DFT results

A neutral Te vacancy (site 1 of 2) in Y6SbTe3S2 (space group C2/m) (36-atom cell) was studied in HSE06 hybrid DFT, where its density of states within about 0.4 eV of the Fermi level equals 0.375 states/eV per atom. Within DFT-LDA, the MoZrN2(010) surface (space group #62) (film thickness 7.6 Å) is found to have a density of states within about 0.2 eV of the Fermi level of 0.438 states/eV per atom.